Simulation summary

Task: estimate the rev-vdW-DF2 result for a nitrogen-on-carbon substitution (NC) in tetragonal lanthanum carbide (I4/mmm) (1 in every 16 substituted).
Answer: average DOS within approximately ±0.4 eV of the Fermi level 0.339 states/eV per atom

Q: What does GGA-PBE give for a hafnium-on-titanium substitution (HfTi) in ordered Zr0.5Ti0.5N (R-3m) (1 in every 7 substituted) (remark: doubtful)?
A: The energy of substitution is -0.22 eV.

Q: What does GGA-PBE give for the (11-20) surface of In2NSb (R3m) (3.9 Å film)?
A: The conduction band minimum below the vacuum level is 3.65 eV.

Q: What does r²SCAN+rVV10 give for Pb3S2Se (Immm) (remark: doubtful)?
A: The hole eff. mass (directional harmonic avg.) is 0.132 m0.

Q: What does GGA-PBEsol give for ordered NbAs0.5P0.5 (Imm2)?
A: The bulk elastic modulus is 190 GPa.

Task: estimate the GGA-PBEsol result for a neutral nitrogen vacancy defect (VN) (next to 1 Ga and 3 In) in ordered In0.5Ga0.5N (P3m1) (36-atom simulation cell).
Answer: average outward relaxation of the first-neighbor shell around the defect -0.081 Å and max. displacement of host atoms 0.167 Å

Q: What does LDA (VWN) give for an ultrathin sheet of 1T-iron dichloride (P-3m1) (1-layer)?
A: The total magnetic moment per atom is 1.33 μB per atom.

Task: estimate the PET-MAD-S 1.6+D3(BJ) (machine-learned potential) result for ScYN2 (P4/nmm).
Answer: Hill shear modulus 138.4 GPa, VRH Young's modulus 322.9 GPa, second-order elastic constant C11 343.4 GPa, second-order elastic constant C12 75.73 GPa, second-order elastic constant C13 65.28 GPa and second-order elastic constant C33 352.1 GPa